Al2B3P4Sb (R3m) / PET-OMAD-S (machine-learned potential) / ΔE_f: -0.11 eV per atom
NbTa2W3 (P4/mmm) / optB88-vdW / density of states within about 0.2 eV of the Fermi energy: 0.714 states/eV per atom
Ag4Al (Immm) / PET-MAD-S 1.6 (machine-learned potential) / atomic volume: 16.9 Å³ per atom
LiTlGeF6 (P312) / r2SCAN (remark: without LO-TO splitting) / ω_max(Γ): 608 cm⁻¹